Computed values

InGaZnO4 (amorphous), O atom (bonded to 2 In and 2 Zn; 3.43 Å from the defect) at interstitial H (charge -1; as H on metal; nearest metals Ga at 1.6 Å, Zn at 1.8 Å, Ga at 2.9 Å, In at 3.0 Å and Ga at 3.2 Å) by r2SCAN (remark: such values missed their lab check; a learned potential made the glass; usually not the lowest form at this charge) → ¹⁷O quadrupolar coupling constant C_Q -3.45 MHz, quadrupole asymmetry parameter η 0.89